reaction Ru(chd)* + O* → Ru(cyclo[CH2CHCHCHCHCH])* + OH* on Ru(10-15), chd: 1,3-cyclohexadiene
functional: r2SCAN+rVV10//rev-vdW-DF2
remark: this method puts whole depositions too far uphill
reaction energy (each species adsorbed separately): -0.02 eV

neutral Ne atom interacting with a neutral Cs atom in vacuum, lowest-energy state found, with respect to the isolated atoms
functional: scalar-relativistic MP2
remark: not checked against measurements
interaction energy (0.6 Å apart): 624.5 eV
interaction energy (0.7 Å apart): 390.1 eV
interaction energy (0.8 Å apart): 242.8 eV
interaction energy (0.9 Å apart): 150.8 eV
interaction energy (1 Å apart): 95.66 eV
interaction energy (1.1 Å apart): 62.78 eV

the gas-phase reaction Hf(iPr)(NMe2)3 → Hf(NMe2)3 + iPr
functional: CCSD(T)//PBE0-D3(BJ)
remark: not checked against measurements
bond dissociation enthalpy at 298 K: 294.0 kJ/mol

amorphous multicomponent oxide with In, Ga and Zn cations in a mole ratio of 3:1:1, Zn atom (neighbours O at 1.96, 2.01 and 2.04 Å; H at 1.69 Å; nearest metal In at 3.10 Å; 1.69 Å from the defect) at an O vacancy holding two H (charge 0; as two H on metals; the missing O was bonded to 2 In and 2 Zn; nearest metals Zn at 1.9 Å, In at 2.2 Å, Zn at 2.5 Å, In at 2.5 Å and Zn at 3.0 Å)
functional: HSE06 on r2SCAN geometries
remark: such values missed their lab check; a learned potential made the glass
quadrupole coupling C_Q of ⁶⁷Zn: 19.3 MHz
field-gradient asymmetry η: 0.88

the gas-phase ion-pair formation e⁻ + WHF2 → WF2⁺ + H⁻ + e⁻
functional: r2SCAN-D4//ωB97X-D3(BJ)
remark: not checked against measurements; a ground state's spin is unsure
thermochemical threshold energy at 0 K: 10.38 eV

neutral Mn atom interacting with a neutral Zn atom in vacuum, lowest-energy state found, with respect to the isolated atoms
functional: scalar-relativistic MP2
remark: not checked against measurements; less sure, as one determinant describes the pair poorly
interaction energy (1.2 Å apart): 38.79 eV
interaction energy (1.8 Å apart): 4.808 eV

amorphous In-Zn-O with In:Zn = 1:3, Zn atom (bonded to 4 O; 3.01 Å from the defect) at an O vacancy holding one H (charge +1; as H on metal; the missing O was bonded to 2 In and 2 Zn; nearest metals Zn at 1.8 Å, In at 2.2 Å, In at 2.4 Å, Zn at 2.6 Å and Zn at 3.0 Å)
functional: DFT-r2SCAN
remark: not checked against measurements; a learned potential made the glass; without the cell's charged background, about 0.2 eV higher per unit of positive charge; with the core hole its sign may differ
initial-state Zn 1s binding-energy shift (relative to its element's mean in the defect-free film): 0.70 eV
initial-state Zn 1s binding-energy shift (relative to the same atom without the defect): 0.01 eV

amorphous SiO2 surface bearing 4.1 OH groups per nm², reaction [C4H9O3P]H* + MoF6 → [C4H9O3P]MoF5* + HF at a full inhibitor layer of butylphosphonic acid (bound by BuPO3H2 + OH* → PC4H10O3* + H2O; 3.4 per nm²), 1.45 nm² of surface per supercell
functional: HSE06-D3(BJ)//r2SCAN+rVV10
remark: not checked against measurements; one patch of a glass that a learned potential made; the slab has a lower form
reaction energy (from the separated reactants to the separated products): 0.36 eV

amorphous Ta2O5 surface bearing 4.7 OH groups per nm², reaction O-[C5H13O2Si]* + Hf(NMe2)4 → O-Hf(NMe2)3* + [C5H13O2Si]NMe2 (Hf(NMe2)4 = tetrakis(dimethylamido)hafnium) at a full inhibitor layer of trimethoxy(propyl)silane (bound by Si(nPr)(OMe)3 + H* → SiC5H13O2* + CH4O; 1.6 per nm²), less one molecule per cell,, 1.27 nm² of surface per supercell
functional: rev-vdW-DF2//r2SCAN+rVV10
remark: not checked against measurements; one patch of a glass that a learned potential made; other bonds change too; the slab has a lower form
reaction energy (from the separated reactants to the adsorbed products): 0.29 eV
reaction energy (from the separated reactants to the separated products): -1.34 eV

amorphous InGaZnO4 (cooled at 270 K/ps), In atom (neighbours O at 2.06, 2.09 and 2.19 Å; nearest metal In at 3.02 Å; 2.47 Å from the defect) with the most spin in its sphere at an O vacancy holding one H (charge 0; as H on metal; the missing O was bonded to 2 In and 2 Zn; nearest metals Zn at 1.9 Å, In at 2.0 Å, In at 2.5 Å, Zn at 2.8 Å and In at 3.5 Å)
functional: HSE06 on r2SCAN geometries
remark: not checked against measurements; a learned potential made the glass; this method's Ga and In couplings were 30 to 70% too small in two measured radicals; the isotropic part lacks core polarization; this form is never the stable one in HSE06
isotropic ¹¹⁵In hyperfine coupling: 4689 MHz
principal ¹¹⁵In hyperfine value (smallest in size): 4579 MHz
principal ¹¹⁵In hyperfine value (middle in size): 4581 MHz
principal ¹¹⁵In hyperfine value (largest in size): 4907 MHz

initially bare AlN(10-10) after substitution of 4.3 N per nm², each by 3 F, periodic surface cell, 0.93 nm² in area
functional: r2SCAN+rVV10
remark: a rebuilt layer, which a real surface needn't reach
mean Bader charge (added F bonded to 2 Al): -0.92 e
mean F-Al bond length (added F bonded to 2 Al): 1.824 Å

gas-phase DEA reaction SI2 + e⁻ → SI⁻ + I
functional: r2SCAN-D4//ωB97X-D3(BJ)
remark: not checked against measurements
thermochemical threshold energy at 0 K: -0.86 eV